crystal & symmetry & functional & result \\
\hline
TaTi2W2Mo & No. 38 & r²SCAN & formation energy -0.04 eV per atom \\
Mg3Pd6AgAu2 & C2/m & PET-OMAD-S (machine-learned potential) & shear modulus (Hill average) 52.18 GPa; Young's modulus (Hill average) 138.8 GPa; highest zone-centre vibration of the computed cell 254.7 cm⁻¹; energy of mixing from MgPd2Ag and MgPd2Au in the P4/mmm structure -0.772 meV/atom; Poisson's ratio (Hill average) 0.330; longitudinal speed of sound in a polycrystal 4.346 km/s \\